Calculated properties

Sr2Pd4AuSb3 (P-4m2); DFT-r2SCAN; imaginary part of the interband dielectric function at 3 eV: 6.5; imaginary part of the interband dielectric function at 5 eV: 6.3